α-cristobalite SiO2(101) surface with 4.9 single silanol groups per nm², band of the O-H stretch of OH bonded to Si (one mode per cell) at the reacting site before the step O-SiMe3* + SiH2(NEt2)2 → O-SiH2(NEt2)* + SiMe3(NEt2) (earlier: SiMe3(NMe2) binds at O-H and loses NMe2 as HNMe2), cell area 1.6 nm² by r²SCAN+rVV10 (remark: not checked against measurements) -> infrared intensity (per cell, field normal to the surface) 29 km/mol